First-principles data

Task: estimate the r²SCAN result for GaAl3N2Bi2 (Cmm2) (on the lattice of GaAl3N2Sb2) (remark: without LO-TO splitting).
Answer: highest phonon wavenumber at q = 0 (without LO–TO splitting) 794 cm^-1

Q: What does PBEsol give for monoclinic PbSe$_4$Sn$_2$Zn (C2/m, no. 12)?
A: The cell volume per atom is 24.9 Å³/atom.

Task: estimate the HSE06 result for tetragonal FHgRb (P4/nmm, no. 129) (remark: doubtful: it relaxed to a cell whose proportions differ from the given one's by over 8%).
Answer: cell volume per atom 30.0 Å³/atom

Task: estimate the r2SCAN+D4 result for Na2Bi2O2SSe (P4mm).
Answer: lowest ω$_{opt}$(Γ) (< 0 if imaginary) -34.95 cm^-1, orientationally averaged electronic relative permittivity ε$_r$,∞ 7.203 and directionally averaged long-wavelength refractive index 2.684

Q: What does r²SCAN give for tetragonal Ag$_3$Cl$_4$Cu (I$\bar{4}$2m, no. 121) (remark: without LO-TO splitting)?
A: The highest phonon wavenumber at q = 0 (without LO–TO splitting) is 233 cm^-1.

Task: estimate the PET-OMat-S+D3(BJ) (machine-learned potential) result for rhombohedral Au$_3$KNa$_2$PSb (R3m, no. 160).
Answer: lowest ω$_{opt}$(Γ) (< 0 if imaginary) 37.26 cm^-1

Q: What does rVV10 give for monoclinic GeSe$_6$Sn$_2$ (C2/m, no. 12)?
A: The density of states N(E) averaged over approximately E$_F$ ± 0.2 eV is 0.230 states/eV per atom, the shear modulus (VRH average) is 14.40 GPa, the isotropic Young's modulus in the Voigt–Reuss–Hill (VRH) scheme is 38.05 GPa and the Poisson's ratio (Hill) is 0.321.

Task: estimate the GAM result for LiRhIn2 (Fm-3m).
Answer: calculated band gap E$_g$ 0.00 eV